Simulation summary

YBiO4 (space group P2/c) (at 600 K) was studied in r2SCAN, where its κ<sub>L</sub> along a equals 2.3 W/m·K, its κ<sub>L</sub> along b equals 1.6 W/m·K and its c-axis phonon thermal conductivity k<sub>ph</sub> equals 2.1 W/m·K.
Within r2SCAN+U, LaCo3O6 (space group C2/m) (at 600 K) is found to have a κ<sub>L</sub> along a of 21 W/m·K, a κ<sub>L</sub> along b of 17 W/m·K and a c-axis phonon thermal conductivity k<sub>ph</sub> of 6.5 W/m·K.
Within r2SCAN+U, Ca<sub>3</sub>FeRhO<sub>6</sub> (space group R-3c, rhombohedral) (at 300 K) is found to have a phononic part of the thermal conductivity of 4.4 W/m·K, a lattice thermal conductivity κ<sub>l</sub> in the absence of isotopic disorder of 4.4 W/m·K, a lattice thermal conductivity of a polycrystal with 100 nm grains of 3.7 W/m·K, a lattice thermal diffusivity of 1.5 mm²/s, a C<sub>V</sub> of 2.82 MJ/(m³ K) and a specific-heat-weighted anharmonic phonon linewidth in percent of frequency of 3.0.
Within r2SCAN, bismuth orthoborate (space group P2<sub>1</sub>/c, monoclinic) (at 600 K) is found to have a phononic part of the thermal conductivity of 1.3 W/m·K, a lattice thermal conductivity κ<sub>l</sub> in the absence of isotopic disorder of 1.3 W/m·K, a lattice thermal conductivity of a polycrystal with 100 nm grains of 1.2 W/m·K, a lattice thermal diffusivity of 0.48 mm²/s, a C<sub>V</sub> of 2.72 MJ/(m³ K) and a specific-heat-weighted anharmonic phonon linewidth in percent of frequency of 7.5.
Li2CoSiO4 (space group Pna21) (at 600 K) was studied in r2SCAN+U, where its phononic part of the thermal conductivity equals 5.1 W/m·K, its lattice thermal conductivity κ<sub>l</sub> in the absence of isotopic disorder equals 5.2 W/m·K, its lattice thermal conductivity of a polycrystal with 100 nm grains equals 3.7 W/m·K, its lattice thermal diffusivity equals 1.4 mm²/s, its C<sub>V</sub> equals 3.60 MJ/(m³ K) and its specific-heat-weighted anharmonic phonon linewidth in percent of frequency equals 3.3.
Within r2SCAN+U, barium nickel niobate (space group P-3m1, trigonal) (at 600 K) is found to have a κ<sub>L</sub> along a of 2.9 W/m·K, a κ<sub>L</sub> along b of 2.9 W/m·K and a c-axis phonon thermal conductivity k<sub>ph</sub> of 2.6 W/m·K.
Ca2AgRuO6 (space group R3) (at 600 K) was studied in r2SCAN, where its κ<sub>L</sub> along a equals 2.1 W/m·K, its κ<sub>L</sub> along b equals 2.1 W/m·K and its c-axis phonon thermal conductivity k<sub>ph</sub> equals 1.8 W/m·K.
Within r2SCAN+rVV10, ZrGeSe3S (space group Cmc21) (at 600 K) is found to have a κ<sub>L</sub> along a of 7.8 W/m·K, a κ<sub>L</sub> along b of 0.69 W/m·K and a c-axis phonon thermal conductivity k<sub>ph</sub> of 2.0 W/m·K.